DFT results

orthorhombic BaCuSn in Imm2 by DFT (r2SCAN) → density 6.331 g/cm³, mean distance to the nearest neighbour 2.991 Å, lattice constant a 4.854 Å, lattice constant b 8.331 Å, lattice constant c 8.292 Å, mean distance from the Cu site to its 3 nearest neighbours 2.821 Å
monoclinic Ba4SbICl4 in Cm by DFT (r2SCAN) → shortest distance from Ba to its first shell of neighbours 3.055 Å, longest distance from Ba to its first shell of neighbours 3.795 Å
YScN2 in R3m by r2SCAN+D3(BJ) → theoretical smallest direct gap 1.008 eV
orthorhombic MgZr3N in Pmmm, under uniaxial strain of -1.2% in the [100] direction by DFT (r2SCAN) → volume 19.0 Å³ per atom
tetragonal Ba4SbBiO in I4mm by r2SCAN0+SOC → theoretical band gap 1.58 eV
orthorhombic V5Fe in Cmmm by DFT (r2SCAN) → density of states within about 0.2 eV of the Fermi level 0.939 states/eV per atom
monoclinic K3Pr2YS6 in C2/m by DFT-PBEsol → density 3.590 g/cm³, mean distance to the nearest neighbour 2.865 Å, lattice constant a 7.087 Å, lattice constant b 12.28 Å, lattice constant c 7.611 Å, β of the conventional cell 108.1 °
orthorhombic TaNb5 in Cmmm, cell parameters taken from TaMo5 by HISS → theoretical band gap 0.00 eV
rhombohedral ZrNb3C3 in R3m, under 1.5 GPa pressure by N12 → volume 12.5 Å³ per atom
Mg2Hg5S7 in R3m by vdW-DF-cx (remark: doubtful: the gap is so narrow that the bands may be crossed or inverted) → theoretical band gap 0.07 eV
MgCN2 in R-3m, -1% biaxial strain in the (11-20) plane by DFT (r2SCAN) → theoretical band gap 4.28 eV
tetragonal In4N2PAs in I-4, +3% (001) biaxial strain by hybrid DFT (HSE06) → theoretical band gap 0.17 eV
cubic TiPdSn in F-43m, cell parameters taken from HfPdSn by DFT-PBEsol → theoretical band gap 0.45 eV
orthorhombic GaVO4 in Cmcm by DFT (r2SCAN) → volume 11.5 Å³ per atom
Fe3PdN in Pm-3m by MS-PBEl → formation energy -0.07 eV per atom
orthorhombic YNi2GeAs in Fmm2 by PBEsol+DMFT → theoretical band gap 0.00 eV
orthorhombic Zr2Ru3PdSi3 in Amm2 by MACE-MPA-0 (machine-learned potential) (remark: without LO-TO splitting) → highest zone-center phonon 380 cm⁻¹
rhombohedral ScSb3Se6 in R3m by rVV10 → lowest optical phonon at the zone centre (negative if imaginary) 20.12 cm⁻¹
In3GaP3Sb in R3m by MACE-MPA-0 (machine-learned potential) → bulk modulus 62 GPa
cubic Ca3SbBr3 in Pm-3m by WC → theoretical band gap 1.66 eV
MnCuZn6 in P4/mmm, -2% biaxial strain in the (001) plane by r2SCAN+rVV10 → magnetic moment 0.44 μB per atom
HfNi4Ga in Cmmm by hybrid DFT (HSE06) → theoretical band gap 0.00 eV
Mg2MoO5 in Cmcm by rSCAN (remark: doubtful: it includes the strain energy of another functional's geometry) → formation energy -2.59 eV per atom
monoclinic ordered Hf0.5Zr0.5SeTe in Cm, +1.5% (100) biaxial strain by HSE06+D3(BJ) (remark: doubtful: the gap is so narrow that the bands may be crossed or inverted) → theoretical band gap 0.13 eV